formula	space group	method	result
ScYS3	Pnma	r²SCAN	distance to the next valence band 0.32 eV
Au3Sc3Sb4	I-43d	r²SCAN	r2SCAN gap without the coupling 0.63 eV
SnY6As2Se3	C2/m	r2SCAN+rVV10	mean Bader basin volume (Y) 16.1 Å³; mean Bader basin volume (Sn) 38.6 Å³; mean Bader basin volume (As) 33.5 Å³; mean Bader basin volume (Se) 32.9 Å³
Cr2W	Fd-3m	r²SCAN	states at the Fermi level 1.34 per eV per atom